Simulation summary

Rh(111) (clean surface), surface Rh atom (bonded to 9 Rh, and to C and Al of the adsorbate; 0.2 Å above the adsorbate-free surface's top heavy atom; one of 2 alike) beside intact adsorbed AlHMe2, coverage = 1.01/nm2 by r2SCAN ΔSCF on r2SCAN+rVV10 geometries (remark: its lab check passed, but had no case like this; at best metastable, as a reacted form is lower) => EB(Rh 3d5/2) (EF = 0, calibrated to one experimental line) 307.21 eV, rhodium 3d5/2 core-electron binding energy shift (ΔCEBE) from the same level in the substrate -0.01 eV, Rh 3d5/2 XPS shift due to initial-state effects, measured from the substrate's own peak -0.30 eV, screening component of the substrate-referenced rhodium 3d5/2 binding-energy shift 0.29 eV